Calculations on anatase TiO2 (101) (bulk I41/amd, free-standing slab, 6 cation layers) (2×1 cell, bare, doped with 2 Dy for Ti and 1 O vacancy per 39 Å² cell, dopants in the second cation layer) with r²SCAN+rVV10 (remark: this method missed its lab check) yield a Dy segregation energy relative to the film center, negative when favorable of -0.207 eV per Dy.